{"formula": "adsorbed SiH₄ on tetragonal MoSi₂(112) (Si termination, 9.7 F/nm² preadsorbed)", "case": "supercell area of 1.24 nm²", "xc": "RPBE//rev-vdW-DF2", "remark": "the same calculation in rev-vdW-DF2 missed its lab check on clean surfaces; the surface itself rearranges; may include a further rebuilding of the surface", "ΔE_ads (negative for stable adsorption) [eV]": 0.13, "change in E_ads with respect to the pristine surface (positive = less strongly bound) [eV]": 0.03}
{"formula": "SiH2Cl2 adsorbed on bare rutile GeO2(110)", "case": "coverage 0.93 per nm², intact", "xc": "rev-vdW-DF2//r2SCAN+rVV10", "remark": "not checked against measurements; depends on the slab's thickness; at best metastable, as a reacted form is lower in r2SCAN+rVV10", "binding energy to the surface (negative if bound) [eV]": -0.69}
{"formula": "CH₄/β-Si₃N₄(0001) with 6.0 Cl nm⁻² and 6.0 NH nm⁻²", "case": "intact molecule, surface coverage 0.67 nm^-2", "xc": "r2SCAN+rVV10", "remark": "not checked against measurements", "binding energy to the surface (negative if bound) [eV]": -0.11}
{"formula": "TiI₄ adsorbed on the Al-terminated Al₃Ti(110) surface precovered with 17.1 Al atoms/nm²", "case": "supercell area of 1.4 nm²", "xc": "RPBE//rev-vdW-DF2", "remark": "the same calculation in rev-vdW-DF2 missed its lab check on clean surfaces; an adsorbed state may be short-lived; it may split as it lands", "ΔE_ads (negative for stable adsorption) [eV]": -0.20, "change in E_ads with respect to the pristine surface (positive = less strongly bound) [eV]": 0.85}
{"formula": "IrCl₃ on IrSi(011) (axes b < a < c), Si termination, precovered with 19.1 Ir per nm²", "case": "supercell area of 1.57 nm²", "xc": "r2SCAN+rVV10//rev-vdW-DF2", "remark": "the same calculation in rev-vdW-DF2 missed its lab check on clean surfaces; the surface itself rearranges; an adsorbed state may be short-lived; it may split as it lands", "ΔE_ads (negative for stable adsorption) [eV]": -6.39}
{"formula": "CF₂ adsorbed on H-terminated Ge(110), with one H on each top Ge atom", "case": "intact molecule, surface coverage 0.74 nm^-2", "xc": "RPBE-D3//r2SCAN+rVV10", "remark": "not checked against measurements; at best metastable, as a reacted form is lower in r2SCAN+rVV10", "binding energy to the surface (negative if bound) [eV]": -0.33}
{"formula": "Al(CH3CH(CH2)CH3)2I adsorbed on Al/Cu-terminated η2-CuAl(001) (axes b < c < a)", "xc": "rev-vdW-DF2", "remark": "this method missed its lab check", "ΔE_ads (negative for stable adsorption) [eV]": -1.97, "reaction energy to form it from solid aluminum and gaseous CH₄, HI and H₂ [eV]": 2.13}
{"formula": "Rh(acac)3* on Rh(211) with 5.6 O* per nm²", "case": "1.78 nm² cell, acac: acetylacetonate", "xc": "RPBE//rev-vdW-DF2", "remark": "the same calculation in rev-vdW-DF2 missed its lab check on clean surfaces", "ΔE_ads (negative for stable adsorption) [eV]": 0.89, "change in E_ads with respect to the pristine surface (positive = less strongly bound) [eV]": 0.86}